DFT results

Q: What does LAK on r²SCAN geometries give for a Zn atom (bonded to 4 O; 3.70 Å from the defect) at interstitial H (charge -1; as a hydroxyl; nearest metals Ga at 2.5 Å, Zn at 2.5 Å, Ga at 2.9 Å, Zn at 2.9 Å and Zn at 3.2 Å) in low-density amorphous structure of InGaZnO₄ at 4.75 grams per cubic centimetre (remark: such values missed their lab check; a learned potential made the glass; metals trap two of the electrons, and in HSE06 such forms are almost never as stable as charge +1; includes a lasting rearrangement of the glass)?
A: The QCC C_Q for Zn-67 is 37.6 MHz.